Computed values

crystal; symmetry; method; result
hexagonal dicobalt arsenide; P-62m; r2SCAN; "elastic constant C11 269 GPa; elastic constant C12 132 GPa; elastic constant C13 127 GPa; elastic constant C33 207 GPa; elastic constant C44 63.2 GPa"
hexagonal cesium magnesium tribromide; P6_3/mmc; r²SCAN+rVV10; "elastic constant C11 34.8 GPa; elastic constant C12 11.5 GPa; elastic constant C13 5.5 GPa; elastic constant C33 50.8 GPa; elastic constant C44 3.4 GPa"
orthorhombic Al2MgPt; Cmcm; r2SCAN; "elastic constant C11 165 GPa; elastic constant C12 65.4 GPa; elastic constant C13 97.9 GPa; elastic constant C22 177 GPa; elastic constant C23 66.1 GPa; elastic constant C33 151 GPa"
tetragonal Ir6MnRh; P4/mmm; r2SCAN; "elastic constant C11 510 GPa; elastic constant C12 224 GPa; elastic constant C13 213 GPa; elastic constant C33 503 GPa; elastic constant C44 228 GPa; elastic constant C66 225 GPa"